formula & space group & case & functional & remark & result \\
\hline
monoclinic HfO2 & P21/c & Y on Hf's site, charge 0, spin 1/2, about C1 symmetry, nucleus: Hf with 7 O at 2.05 to 2.25 Å, 3.52 Å from the atom with the most spin & DD-PBE0 on HSE06 geometries & a lower, rearranged state exists; the isotropic part lacks core polarization & Hf-177 isotropic HFCC -2.52 MHz; b(¹⁷⁷Hf) in A∥ = a + 2b -0.05 MHz \\
Si–O bond-breaking reaction of the SiO$_{2}$ model cluster Si(OH)$_{3}$-OSiH$_{3}$ with HO$_{2}$⁻ (O–O bond retained) in water & - & 3 additional explicit water molecules, 1 M etchant, associative mechanism & LC-ωPBE-D3(BJ)/SMD//B3LYP-D4 & this method missed its lab check; the change with temperature is unreliable & log10 of the pseudo-first-order Eyring rate constant per bond in s⁻¹ at 80 °C and 1 mol/L etchant 2.0 \\
CH$_{2}$C(O)CHC(C)O(a) → CHC(O)CHC(C)O(a) + H(a) on the Mo(111) facet & - & - & r²SCAN+rVV10//rev-vdW-DF2 & the same calculation in rev-vdW-DF2 missed its lab check & activation energy from the adsorbed reactant 1.28 eV \\
organosilicate glass (SiCOH) with CH3/Si = 1/3 (Si$_{30}$C$_{10}$O$_{55}$H$_{30}$ model) & - & one CO2 molecule, at the minimum-energy site of one simulation cell, centre 2.87 Å from the closest atom of the guest-free glass, closest contact O···H = 2.83 Å & PBE0-D3(BJ) on r²SCAN+rVV10 geometries & not checked against measurements; the glass is a bond-switching model & incorporation energy relative to the isolated gas species (negative if bound) -0.38 eV \\
cleavage of the B–O bond in the [BF(OH)$_{2}$-OH]⁻ anion by aqueous HF & - & 1 M etchant, 3 more waters treated explicitly, direct channel with no intermediate adduct, distinct from the lowest-lying path found & ωB97M-V/SMD//B3LYP-D4 & this method missed its lab check & effective activation Gibbs energy at 25 °C (maximum rise above the lowest preceding minimum, reactants included) 64.4 kJ/mol \\
amorphous multicomponent oxide with In, Ga and Zn cations in a mole ratio of 4:2:3 & - & O atom (bonded to 1 Ga and 2 Zn; 3.87 Å from the defect) at interstitial H (charge -1; as H on metal; nearest metals Ga at 1.8 Å, In at 1.8 Å, Zn at 2.5 Å, In at 2.8 Å and Ga at 2.8 Å) & LAK on r²SCAN geometries & such values missed their lab check; a learned potential made the glass; usually not the lowest form at this charge & ¹⁷O C_Q 4.67 MHz \\
H-terminated Si(110) & - & reaction Si3H8(g) + H* → SiH3* + Si2H6(g) (exchange with a surface group; the molecule's Si atom gives one of its own H atoms to the leaving group, and takes the surface's) at a surface Si atom, slab model with a 1.25 nm² lateral cell & transition-state theory on r²SCAN+rVV10 & not checked against measurements & log10(k/s⁻¹) from the adsorbed state at 800 °C 3.9 \\
MoSe$_{2}$ (2H polytype, P63/mmc) containing 5.0×10²⁰ Br atoms per cm³ on 1.56% of its Se lattice sites & - & periodically doped bulk layered solid, neutral dopants, cell held at the pristine r2SCAN+rVV10 size and shape, no spin-orbit interaction & r²SCAN on r²SCAN+rVV10 geometries & not checked against measurements; the sampled k-points may miss some valleys & E$_{F}$ − E$_{C}$ (undoped host with the same number of electrons in jellium) 0.110 eV \\
elementary step Al(N(CH$_{3}$)$_{2}$)Br* → N(CH$_{3}$)$_{2}$* + AlBr* over Al$_{3}$Sc(111) (Al/Sc-terminated) & - & - & RPBE//rev-vdW-DF2 & no saddle was found on the path & maximum energy along the proposed reaction path, relative to the adsorbed reactant 0.55 eV \\
solid Ga2(hmds)2(Me)2(NH2)2 & - & molecular crystal, SG P21/c, 2 f.u./primitive cell & rev-vdW-DF2 & - & Ga-N bond length (avg.) 1.985 Å; Ga-C bond length (avg.) 1.977 Å; closest intermolecular H···H contact 2.15 Å; shortest non-bonded C...H distance between molecules 2.81 Å; closest intermolecular C···C contact 3.79 Å \\
Ir(C$_{2}$H$_{4}$)F$_{5}$* → IrF$_{5}$* + C$_{2}$H$_{4}$* on Al/Ir-terminated IrAl(110) & - & - & r²SCAN+rVV10//rev-vdW-DF2 & this method puts whole depositions too far uphill & reaction energy for separately adsorbed reactants and products -1.18 eV \\
the reaction Ta((CH3)3CNH)N* → Ta((CH3)3CN)N* + H* on N-terminated ε-TaN(10-11) & - & - & r²SCAN+rVV10//rev-vdW-DF2 & the same calculation in rev-vdW-DF2 missed its lab check; the barrier may be too low, as DFT didn't follow the whole path & activation energy from the adsorbed reactant 1.03 eV \\
polar Pca2₁ ZrO$_{2}$ with cation-site fractions of 6.25% Al and 6.25% Ta & - & at zero stress, single quasirandom Zr$_{28}$Al$_{2}$Ta$_{2}$O$_{64}$ supercell without domain walls, tensor axes: 1 long axis, 3 along P (P = 0 in fluorite) & LDA & not checked against measurements & C11 366 GPa; C22 385 GPa; C33 379 GPa; C23 132 GPa; C13 114 GPa; C12 146 GPa \\
one adsorbed copper atom on a dimerized Ge(100)-(2×1) surface whose dimer atoms each carry a single hydrogen atom & - & - & HSE06+D3(BJ)//r²SCAN+rVV10 & the same calculation in r2SCAN+rVV10 missed its lab check on metal adatoms; the adatom is metastable, as it's lower once it enters or rearranges the surface & E$_{b}$ of the adatom relative to the free atom (negative = bound) -1.297 eV \\
4H-SiC & - & Cr$_{Si}$ center, 4H polytype, charge -1, spin 3/2, on the quasi-cubic site of Si, about Cs symmetry, nucleus: Si with 4 C at 1.86 to 1.90 Å, 3.05 Å from the atom with the most spin, mean of 2 alike & DD-PBE0 on HSE06 geometries & the isotropic part lacks core polarization & ²⁹Si isotropic hyperfine coupling constant -9.76 MHz; ²⁹Si dipolar hyperfine coupling T (A∥ = a$_{iso}$ + 2T) -0.84 MHz \\
Σ83 (119)[1-10] symmetric tilt grain boundary in rock-salt HfN & - & - & RPBE & not checked against measurements; the cut leaves faces that lie above the crystal's plain ones; may depend on the cell's size & work of separation (W$_{sep}$) 1.80 J/m^2 \\